According to r²SCAN, FeRu8 (No. 139) has a calculated band gap Eg of 0.00 eV. According to r²SCAN, BaGdCuO2(BO3) (P4bm) has a mean atomic volume of 12.4 A^3/atom. At the r²SCAN level, Mn2CoGe (010) (No. 44) shows a work function Φ of 4.49 eV. According to r²SCAN, cubic CdSe (No. 216) has a high-frequency dielectric constant ε∞ (r2SCAN) of 6.53. As measured, CdSe (P63mc) has an electronic permittivity of 6.1. At the r²SCAN+rVV10 level, CuGa2AsTe2 (No. 119) shows a mean atomic volume of 25.4 A^3/atom. According to r²SCAN+rVV10, SnGeTe2 (Pm) has a largest eigenvalue of κ_lat (r2SCAN, phonon BTE, T = 300 K) of 2.93 W/m·K. According to r²SCAN+rVV10, NaBi3O4Cl2 (113) (No. 38) has a surface formation energy of 0.65 J/m2. According to r²SCAN, SrY2F8 (C2/m) has a mean atomic volume of 13.2 A^3/atom. At the r²SCAN level, Mg2Pd3Au (No. 65) shows a mean atomic volume of 15.9 A^3/atom. At the HSE06 with spin-orbit coupling level, AuPS4 (No. 2) shows a HSE06 spin-splitting energy ΔE at the CBM of 0.000 meV, a HSE06 band-gap energy (SOC included) of 1.81 eV, a HSE06 spin-splitting energy ΔE at the VBM of 0.000 meV, a linear spin-splitting coefficient at the valence band maximum (HSE06) of 0.00 eV Å, a HSE06 k-linear spin-splitting coefficient at the CBM of 0.00 eV Å and a direct–fundamental bandgap difference ΔEg in HSE06 with SOC of 0.47 eV. According to r²SCAN, Sc3Cu4Ge4 (121) (No. 71) has a work function Φ of 4.33 eV. At the a learned potential, Reuss's bound at 300 K, on a structure that the potential relaxed and DFT didn't level, GaTi4N3 (P63/mmc) shows a Reuss-averaged bulk modulus BR at 300 K (ML potential) of 205.8 GPa. According to r²SCAN+rVV10, CrO(PO4) (No. 85) has a ΔEf of -2.15 eV per atom. At the HSE06 with spin-orbit coupling where it matters, at 300 K level, CuPt-ordered Ga0.5Al0.5As shows a valence-band DOS effective mass md* from HSE06 of 0.59 m₀. According to perturbation theory (r²SCAN), Sb2AsS2 (No. 12) has a high-frequency dielectric constant used as input to AMSET of 14.6. At the r²SCAN level, CaCd4O5 (11-20) (No. 187) shows a surface formation energy of 0.88 J/m2. According to HSEsol, Ga2AlAsSe3 (No. 8) has a calculated band gap Eg of 1.32 eV. According to r²SCAN, the (221) surface of L12 Cu3Au (Pm-3m) has a work function Φ of 4.70 eV. At the HSE06, with r²SCAN's spin-orbit correction level, alpha-Bi4(P2Se6)3 (wavelength: 630, thickness: 600, diameter: 10, bias: 0.5, gap: HSE06, bands: semilocal, electron mobility: 10) (remark: with an input set by hand) shows a calculated absorber energy bandgap (Eg) in the photodiode of 1.56 eV. At the HSEsol level, AgBi3O6 (No. 10) shows a calculated band gap Eg of 1.54 eV. At the r²SCAN level, distorted perovskite CaHfS3 shows a net magnetic moment μ of 0.00 μB/atom. According to r²SCAN, Dy2Fe3Ni (No. 166) has a calculated density of 9.44 g/cc, an energy relative to competing phases of 68 meV per atom and a total DOS at the Fermi energy of 0.69 per eV per atom. At the AMSET without the carriers' screening of phonons (r²SCAN's bands fitted to HSE06's, with spin-orbit coupling) level, ZnPdF6 (R-3) shows a POP share of the total electron scattering rate at 900 K (pure crystal) of 94 %, a ratio of the maximum n-type power factor along the best axis to the worst-axis power factor at the same carrier concentration (AMSET, 900 K) of 2.4, an AMSET-calculated best-axis power factor (PF) at 900 K, maximized over electron concentration of 3.5 μW/(cm K²), an AMSET n-type conductivity at 900 K for n = 10¹⁹ cm⁻³ of 0.00 S/cm and a μe (n = 10¹⁹ cm⁻³, 900 K, AMSET) of 0.0 cm2/V·s. At the r²SCAN level, the (310) surface of Nb4Pd5 (I4/mmm) shows a work function Φ of 4.06 eV.